Computed values

interphase-boundary diffusion of Mn along the coincidence-matched Cu(111)/Mo(110) interface, surface cell ratio 10:8, misorientation 5.3°, Mo strain ε1 = 0.3%, ε2 = -1.7% by RPBE (remark: the same calculation in r2SCAN missed its lab check; an idealized interface) => energy of the substitutional Mn above the most stable state of Mn there 0.00 eV, energy of the pair of substitutional Mn and a vacancy on Cu sites above the most stable state of Mn there 0.92 eV
diffusion of manganese atoms along the Σ9 coincidence-site-lattice symmetric tilt boundary (114)[1-10] in fcc copper by PBEsol (remark: the same calculation in r2SCAN missed its lab check) => energy of the substitutional Mn above the most stable state of Mn there 0.00 eV, energy of the pair of substitutional Mn and a vacancy on Cu sites above the most stable state of Mn there 0.96 eV, energy of the Mn interstitial or interstitialcy above the most stable state of Mn there 1.84 eV
bulk diffusion of Mn in fcc Ir by r²SCAN (remark: this method missed its lab check) => energy of the substitutional Mn above the most stable state of Mn there 0.00 eV, energy of the pair of substitutional Mn and a vacancy on Ir sites above the most stable state of Mn there 1.63 eV